{"formula": "La6Ru2RhAu", "sg": "No. 146", "xc": "DFT (r2SCAN)", "universal anisotropy index": 0.39}
{"formula": "V6PtAl", "sg": "No. 200", "xc": "DFT (r2SCAN)", "universal anisotropy index": 0.23}
{"formula": "Hf4NiZn3", "sg": "P4/mmm", "xc": "DFT (r2SCAN)", "universal anisotropy index": 1.0}
{"formula": "Pd4Zn3In2", "sg": "No. 12", "xc": "DFT (r2SCAN)", "universal anisotropy index": 1.3}
{"formula": "CaCu2GaS4", "sg": "I-42m", "xc": "DFT (r2SCAN)", "universal anisotropy index": 0.82}
{"formula": "Zr4CuSi", "sg": "No. 124", "xc": "DFT (r2SCAN)", "universal anisotropy index": 0.40}
{"formula": "ordered ZrNiPdIn0.5Al0.5", "sg": "No. 115", "xc": "DFT (r2SCAN)", "universal anisotropy index": 0.29}
{"formula": "VMnFeGa", "sg": "F-43m", "xc": "DFT (r2SCAN)", "universal anisotropy index": 27}
{"formula": "Ca2TaPt3Ge4", "sg": "No. 115", "xc": "DFT (r2SCAN)", "universal anisotropy index": 0.33}
{"formula": "Mg8RuGa2", "sg": "No. 12", "xc": "DFT (r2SCAN)", "universal anisotropy index": 0.84}
{"formula": "HfZr2Ni2Pd2Sb4", "sg": "Pm", "xc": "DFT (r2SCAN)", "universal anisotropy index": 0.43}
{"formula": "Mg3ZnAl", "sg": "No. 12", "xc": "DFT (r2SCAN)", "universal anisotropy index": 2.6}